crystal, space group, system, theory, remark, result, expt.
S2 Ti1, "P63/mmc, No. 194", -, LDA, -, enthalpy of formation -1.32 eV/atom, "S2 Ti1 (P-3m1): formation enthalpy = -407.1 kJ/mol, or -1.4064 eV/atom (298 K)"
C1 Cr1 N4 Nb4, "I4mm, No. 107", -, PBEsol, doubtful, density of electronic states g(E) within roughly 0.2 eV on either side of the Fermi level 0.438 states/eV per atom; largest local spin magnetic moment μ_spin 2.335 μB, -
Cu3 Mo1 Se4, "P-43m, No. 215", -, PBEsol, -, K0 36 GPa, -
Cu8 Pt1, "I4/mmm, No. 139", -, PET-OMat-S (machine-learned potential), -, enthalpy of formation -0.06 eV/atom, -
Ag2 Cd1 Se2 Si1 Te2, "Fmm2, No. 42", +2% biaxial strain in the (001) plane, HSE06, -, maximum first-shell bond length around selenium 2.806 angstrom; strain perpendicular to the (001) plane -2.632 %, -
C10H16N2Se2, "P-1, No. 2", at 1 GPa, HSE06+D3, -, computed minimum direct energy gap 3.534 eV, -
Hf2 Nb1 O8 Zr1, "C2/m, No. 12", -, TASK, -, computed VBM–CBM gap 0.00 eV, -
Bi2 Cd1 Sn1, "Fm-3m, No. 225", -, PET-MAD-S 1.6 (machine-learned potential), -, lowest zone-center optical phonon frequency (negative if imaginary) 50.70 cm^-1, -
C16H12Te2, "P21, No. 4", -, HSE06+D3, -, mean distance d_avg of the 2 nearest atoms from the Te site 2.074 angstrom, -
Pb3STe2, Immm, +1.5% biaxial strain in the (010) plane, HSE06, -, length of lattice vector a 4.524 angstrom; lattice parameter b 6.360 angstrom; unit-cell parameter c 13.65 angstrom; density 7.686 g/cm3; mean distance to the closest neighbouring atom 3.119 angstrom; minimum first-shell coordination distance d_min of Pb 3.048 angstrom, -
Cu1 Ni2 Sc3, "P-3m1, No. 164", -, PBEsol, -, elastic stiffness constant C33 180.2 GPa; elastic stiffness constant C44 43.50 GPa; Voigt-Reuss-Hill Poisson ratio ν_VRH 0.321; polycrystalline longitudinal sound velocity 5.564 km s⁻¹; aggregate shear-wave velocity VS 2.860 km s⁻¹; Debye temperature from elastic constants 381.2 K, -
Ag3 Mn1, "P4/mmm, No. 123", +2.4% shear strain between [110] and [001], PBEsol, -, mean distance to the closest neighbouring atom 2.826 angstrom; minimum first-shell coordination distance d_min of Mn 2.826 angstrom; maximum first-shell bond length around manganese 2.875 angstrom, -
Ir1 Mn1 Pt6, "I4/mmm, No. 139", -, LDA, doubtful: it includes the strain energy of another functional's geometry, enthalpy of formation -0.10 eV/atom, -
Ge1 O6 Si2, "C222, No. 21", -0.8% biaxial strain in the (001) plane, r2SCAN, -, electron effective mass 0.54 m_0, -
Hf5S3Se6Te, P3m1, -, r2SCAN+rVV10, -, enthalpy of formation -1.59 eV/atom, -
Ag4Co, Ibam, -0.75% uniaxial strain along [100], MS1, -, magnetization M 0.39 Bohr magnetons per atom, -
N2 Y1 Zr1, "P4/mmm, No. 123", -, AM05, -, lowest zone-center optical phonon frequency (negative if imaginary) 201.4 cm^-1, -
Cr1 Mg2 N4 Zr1, "P2/m, No. 10", -, rVV10, -, magnetization M 0.25 Bohr magnetons per atom, -
cubic perovskite CaVO3, -, -, SCAN, -, density of electronic states g(E) within roughly 0.2 eV on either side of the Fermi level 0.281 states/eV per atom; spin polarization near the Fermi level 89.85 %; largest local spin magnetic moment μ_spin 0.969 μB, -
Al2 C1 Cr5 N2, "R-3m, No. 166", on the lattice of Ti5Al2CN2, HSE06, -, magnetization M 1.50 Bohr magnetons per atom, -
Hg1 Mg2 Se5 Zn2, "I-4m2, No. 119", -, r2SCAN+D4, doubtful: it includes the strain energy of another functional's geometry, enthalpy of formation -0.96 eV/atom, -
At1 I7 Sn4, "Cm, No. 8", -, LDA, -, enthalpy of formation -0.80 eV/atom, -
Pd1 Sc2 Ti1, "P4/mmm, No. 123", on the lattice of Sc2ZrPd, N12-SX, -, computed VBM–CBM gap 0.00 eV, -
NaZn2AlSe4, P1, -, N12, -, hole effective mass mh* harmonically averaged over directions 0.616 m_0; relative energy vs. I-42m ordering 24.87 meV per atom, -